| Formula | Symmetry | System | Functional | Result | expt. |
|---|---|---|---|---|---|
| copper metaborate | I-4 | - | r2SCAN+U | density 4.31 g/cm3; E_hull (compound itself excluded from the hull) 80 meV/atom | CuB2O4 (I-42d): density 3.86 g/cm³ (powder) |
| FeVO3 | R-3 | start: HSE06 | spin-polarised G₀W₀@HSE06 (with r2SCAN+U's spin-orbit coupling added) | Eg (HSE06+G0W0+SOC) 1.66 eV; conduction band edge spin splitting (HSE06+G0W0 with SOC) 1.88 eV; energy of the lowest unoccupied d state above the CBM (G0W0 on HSE06, with SOC) 0.00 eV | - |